Simulation summary

Compound & Space group & System & Theory & Remark & Density of states within about 0.2 eV of the Fermi level [states/eV per atom] \\
\hline
RuCuZn2 & Fm-3m & (110) surface, 8.3 Å film & rev-vdW-DF2 & doubtful: the average over energy may be far from the value at the Fermi level itself, and can even change the other way & 0.501 \\
(100) NiHfSi2 surface & P4/nmm, #129 & 14.6 Å film & HSE06 hybrid DFT & - & 0.393 \\